Computed values

At the PBE level, the (100) surface of TaNO (C2/m) (18.7 Å film) (remark: doubtful: it includes the strain energy of another functional's geometry) shows a γ_surf of 0.95 J m⁻².
According to PBE+D3(BJ), the (100) surface of Ga4AlP5 (I-4m2) (5.8 Å film) (remark: doubtful: it includes the strain energy of another functional's geometry) has a γ_surf of 1.12 J m⁻².
At the rev-vdW-DF2 level, the (110) face of rock-salt LaSe (Fm3̄m) (8.5 Å film) (remark: doubtful: it includes the strain energy of another functional's geometry) shows a γ_surf of 1.08 J m⁻².
According to PBE, the (001) surface of NaH (Fm-3m) (12.0 Å film) has a γ_surf of 0.20 J m⁻².
At the PBE level, the (112̄0) face of ordered Hg₀.₅Zn₀.₅S (P3m1) (5.9 Å film) (remark: doubtful: it includes the strain energy of another functional's geometry) shows a γ_surf of 0.20 J m⁻².
According to EAM (force field), the (100) surface of TiW4 (C2/m) (19.4 Å film) has a γ_surf of 3.16 J m⁻².
According to PBEsol, the (100) face of iron cobalt telluride (FeCoTe₂) (Imm2) (7.9 Å film) has a γ_surf of 0.79 J m⁻².
At the PBE+U level, the (100) face of strontium zirconium titanium oxide (Sr₂ZrTiO₆) (I4/m) (5.6 Å film) (remark: doubtful: it includes the strain energy of another functional's geometry) shows a γ_surf of 1.03 J m⁻².
According to LDA, the (11-20) surface of L11 CoPt (R-3m) (5.3 Å film) (remark: doubtful: it includes the strain energy of another functional's geometry) has a γ_surf of 2.80 J m⁻².
At the r2SCAN level, the (100) surface of In2Al2S5O (C2) (9.1 Å film) shows a γ_surf of 0.49 J m⁻².
According to r2SCAN, the (110) face of Co-Fe compound CoFe (Pm3̄m) (4.0 Å film) (remark: doubtful: it includes the strain energy of another functional's geometry) has a γ_surf of 2.66 J m⁻².
According to PBE, the (100) face of ZrHfCN (Pmn2₁) (9.7 Å film) has a γ_surf of 2.69 J m⁻².
According to PW91, the (010) surface of IrPtSi2 (P21/m) (7.1 Å film) has a γ_surf of 1.96 J m⁻².
According to LDA, the (110) face of cubic BAs (5.1 Å film) (remark: doubtful: it includes the strain energy of another functional's geometry) has a γ_surf of 1.87 J m⁻².
According to PBEsol+D3(BJ), the (112̄0) face of wurtzite GaP (P6₃mc) (5.7 Å film) has a γ_surf of 1.10 J m⁻². Experimentally, GaP (F-43m) has a surface energy of 0.94 J/m² ((110) face, fracture energy, fracture experiments).
At the LDA level, the (0001) surface of 4H-Ag (P63/mmc) (7.3 Å film) (remark: doubtful: it includes the strain energy of another functional's geometry) shows a γ_surf of 1.12 J m⁻². As measured, Ag (Fm-3m) has a mean surface energy of 1.14 J/m² (crystal-vapour).
At the PBEsol level, the (112̄0) face of bismuth antimonide (BiSb) (R3m) (13.3 Å film) shows a γ_surf of 0.42 J m⁻².
According to PBE, the (001) face of magnesium oxide (MgO) (Fm3̄m) (4.3 Å film) has a γ_surf of 0.88 J m⁻². Measurements on it find a surface energy of 1.2 J/m² (rock-salt, (001) face).
According to rVV10, the (110) face of B1 LaTe (9.0 Å film) (remark: doubtful: it includes the strain energy of another functional's geometry) has a γ_surf of 0.89 J m⁻².
At the PBE level, the (112̄0) face of PbCdSeTe (P3m1) (11.6 Å film) shows a γ_surf of 0.14 J m⁻².
At the SevenNet-l3i5 (machine-learned potential) level, the (11-20) surface of Cd2STe (P3m1) (8.6 Å film) shows a γ_surf of 0.15 J m⁻².
According to r2SCAN, the (100) surface of TaMo (Cmmm) (8.1 Å film) has a γ_surf of 3.41 J m⁻².
At the PBE level, the (100) face of CuCa₂O₂Cl₂ (I4/mmm) (7.7 Å film) shows a γ_surf of 0.76 J m⁻².
According to SevenNet-0 (machine-learned potential), the (110) face of Ni-Au-Sn compound Ni₂AuSn (Fm3̄m) (4.4 Å film) has a γ_surf of 1.03 J m⁻².
At the LDA level, the (101̄0) face of Ir-Pd compound IrPd₃ (P3̄m1) (7.0 Å film) shows a γ_surf of 2.12 J m⁻².
At the PBEsol level, the (100) face of manganese iron boride (MnFeB₂) (Pmn2₁) (5.9 Å film) shows a γ_surf of 3.50 J m⁻².
According to PBE, the (100) surface of η2-AlCu (C2/m) (4.0 Å film) has a γ_surf of 1.30 J m⁻².
According to LDA, the (11-20) surface of Al2CS (R3m) (5.1 Å film) has a γ_surf of 1.08 J m⁻².
According to PBE, the (010) face of ordered W₀.₅Mo₀.₅ (Imma) (6.7 Å film) (remark: doubtful: it includes the strain energy of another functional's geometry) has a γ_surf of 3.19 J m⁻².
According to PBEsol, the (110) face of beryllium oxide (BeO) (P4₂/mnm) (8.2 Å film) (remark: doubtful: the cell's symmetry or starting geometry may have kept it from a lower structure) has a γ_surf of 3.93 J m⁻².
At the PBE level, the (001) face of ordered NaCl₀.₆Br₀.₄ (C2/m) (12.8 Å film) (remark: doubtful: it includes the strain energy of another functional's geometry) shows a γ_surf of 0.21 J m⁻².
According to PBE, the (100) face of copper arsenide (Cu₂As) (P4/nmm) (7.5 Å film) (remark: doubtful: it includes the strain energy of another functional's geometry) has a γ_surf of 0.77 J m⁻².